DFT results

r2SCAN+rVV10+SOC predicts that a Nb-for-Mo substitution (site 2 of 4) in Mo₉Pt₂Ag (P2/m) (1 out of 18) has a density of states within about 0.4 eV of the Fermi level of 0.775 states/eV per atom.

r²SCAN gives Ga4AlAsSb4 (R3m) a density of states within about 0.4 eV of the Fermi level of 0.041 states/eV per atom.

vdW-DF-cx predicts that SrLaIr (P3m1) has a density of states within about 0.4 eV of the Fermi level of 0.490 states/eV per atom.

MS2 gives Mg₂NiS₄ (Imma) a density of states within about 0.4 eV of the Fermi level of 0.390 states/eV per atom.

HSE06 gives Ba₈SrPt₄ (P-1) a density of states within about 0.4 eV of the Fermi level of 0.557 states/eV per atom.

r²SCAN gives a neutral Ti vacancy (7-fold site) in Ti₄CuSi₄ (C2/m) (27-atom supercell) a density of states within about 0.4 eV of the Fermi level of 0.511 states/eV per atom.

r²SCAN predicts that C substituting for O (6-fold site) in SrCu2O3 (Cmmm) (16.7% C) has a density of states within about 0.4 eV of the Fermi level of 0.472 states/eV per atom.

GGA-PBEsol gives a Ta-for-vanadium substitution in V₂Cr₃ (I4/mmm) (1 out of 10) a density of states within about 0.4 eV of the Fermi level of 0.754 states/eV per atom.

r2SCAN+rVV10 predicts that a neutral Sn vacancy in AgInSn (P2/m) (24-atom cell) has a density of states within about 0.4 eV of the Fermi level of 0.366 states/eV per atom.

HSE06 predicts that Ti2FeRh5B2 (P4/mbm) has a density of states within about 0.4 eV of the Fermi level of 0.271 states/eV per atom, a spin polarisation near the Fermi level of -31.57 % and a largest spin moment on one atom of 3.481 μB.

LDA gives a Pb-for-Sn substitution in Cu₂SnTe₃ (Cm) (1 out of 5) a density of states within about 0.4 eV of the Fermi level of 0.261 states/eV per atom.

GGA-PBEsol predicts that Ba₅As₂P (Ama2) has a density of states within about 0.4 eV of the Fermi level of 0.428 states/eV per atom.

GGA-PBEsol gives a neutral Sb-on-Sr antisite in Sr₂PdPt₃Sb₄ (P-4m2) (30-atom supercell) a density of states within about 0.4 eV of the Fermi level of 0.428 states/eV per atom.

LDA gives V3Se4 (C2/m) a density of states within about 0.4 eV of the Fermi level of 0.699 states/eV per atom, a spin polarisation near the Fermi level of 20.61 % and a largest spin moment on one atom of 1.670 μB.

HISS gives a neutral Zn-on-Ir antisite in Ir₂AuZn₃ (Cmmm) (24-atom supercell) a density of states within about 0.4 eV of the Fermi level of 0.184 states/eV per atom.

PBEsol+SOC gives HfCrP (Pnma) a density of states within about 0.4 eV of the Fermi level of 0.850 states/eV per atom, a largest spin moment on one atom of 0.913 μB and a largest orbital moment on one atom, in size of 0.010 μB.

HSE06 predicts that a Mg-for-Ag substitution in AgCu₄AuSn₂ (Amm2) (1 out of 4) has a density of states within about 0.4 eV of the Fermi level of 0.205 states/eV per atom.

LDA gives a neutral Cl vacancy in Ag₂RhCl₆ (R-3) (36-atom supercell) a density of states within about 0.4 eV of the Fermi level of 0.711 states/eV per atom.

r²SCAN gives AuNi5Te8 (I-4m2) a density of states within about 0.4 eV of the Fermi level of 0.597 states/eV per atom.

r²SCAN predicts that a Sc-for-Zr substitution in Mg₂ZrPt₃ (P4/mmm) (1 out of 4) has a density of states within about 0.4 eV of the Fermi level of 0.449 states/eV per atom.

MS0 predicts that Ti12AgZn3 (P4/mmm) has a density of states within about 0.4 eV of the Fermi level of 1.210 states/eV per atom.

r2SCAN+rVV10 gives a Cu-for-Zn substitution in SrAu₂ZnSn (I-4m2) (1 out of 5) a density of states within about 0.4 eV of the Fermi level of 0.421 states/eV per atom.

MS-B86bl gives TiRu4Al3 (I4/mmm) a density of states within about 0.4 eV of the Fermi level of 0.670 states/eV per atom.

HSE06 gives Bi substituting for Cu in Cu (Fm-3m) (1 in 27) (remark: doubtful) a density of states within about 0.4 eV of the Fermi level of 0.258 states/eV per atom.

rVV10 predicts that a neutral O interstitial in Hf2Zr2TiSe10 (P3m1) (45-atom cell) (remark: doubtful: the average over energy may be far from the value at the Fermi level itself, and can even change the other way) has a density of states within about 0.4 eV of the Fermi level of 0.200 states/eV per atom.

GGA-PBEsol predicts that a neutral Pt-on-Ga antisite (site 2 of 3) in Ba₂Pt₃PdGa₄ (C222) (30-atom supercell) has a density of states within about 0.4 eV of the Fermi level of 0.502 states/eV per atom.

r2SCAN+SOC predicts that Nb4W2C5 (C2) has a density of states within about 0.4 eV of the Fermi level of 0.376 states/eV per atom.

mBEEF gives Ti₃Mo₂Si₃C₈ (P3m1) a density of states within about 0.4 eV of the Fermi level of 0.322 states/eV per atom.

HSE06 predicts that a Nb-for-Mo substitution in Zr₂MoRh (P4/mmm) (1 out of 8) has a density of states within about 0.4 eV of the Fermi level of 0.630 states/eV per atom.

TM predicts that MoW₃Pt₈ (C2/m) has a density of states within about 0.4 eV of the Fermi level of 0.538 states/eV per atom.

OFR2 predicts that a Sb-for-W substitution in WAl₅ (P6₃22) (1 out of 8) has a density of states within about 0.4 eV of the Fermi level of 0.319 states/eV per atom.

HSE06 predicts that Zn₃CuO₄ (Pm-3m) has a density of states within about 0.4 eV of the Fermi level of 0.104 states/eV per atom.